Crystal & Space group & System & Method & Remark & Result \\
\hline
Ga$_2$Sc$_3$N$_5$ & - & (001)-oriented film, ~8 Å thick ({110} of the parent cubic lattice), outermost N replaced by Sb & DFT (PBEsol) & - & work function 4.67 eV \\
cubic B$_4$As$_3$P & P$\bar{4}$3m & - & r2SCANh & - & calculated band gap 1.85 eV \\
Ga3BN3P & P3m1 & neutral N-on-P antisite, 32-atom cell & SCAN & - & calculated widest gap near the Fermi level 0.813 eV; calculated gap between filled and empty levels 0.813 eV \\
cubic Rh$_7$Ta & Fm$\bar{3}$m & point defect Fe$_\text{Rh}$ (next to 12 Rh), 1/28 substitution & r2SCAN+rVV10 & doubtful & net spin moment of the cell 0.579 μB \\